Formula & Symmetry & System & Method & Result \\
\hline
CaHfB₄C₄ & P4/m, tetragonal & - & MACE-MPA-0 (machine-learned potential) & Hill shear modulus 97.21 GPa; polycrystalline Young's modulus (Hill) 252.9 GPa; elastic stiffness constant C11 566.7 GPa; elastic stiffness constant C12 322.7 GPa; elastic stiffness constant C13 37.24 GPa; elastic stiffness constant C33 258.4 GPa \\
zircon-type ZrSiO₄ & - & (001) biaxial strain, ε = -1.5% & PBEsol & (001) out-of-plane strain 1.044 % \\